Calculated properties

| Compound | Space group | Theory | Range-separation parameter of the model dielectric function [Å⁻¹] |
|---|---|---|---|
| Mg5Ta4O15 | P3, #143 | a fit to the RPA's screening (on r²SCAN's bands) | 1.40 |
| AgTeO3 | R-3, #148 | a fit to the RPA's screening (on r²SCAN's bands) | 1.40 |
| SnOF2 | Pnma, #62 | a fit to the RPA's screening (on r²SCAN's bands) | 1.39 |
| BaSrHfSnO6 | F-43m | a fit to the RPA's screening (on r²SCAN's bands) | 1.44 |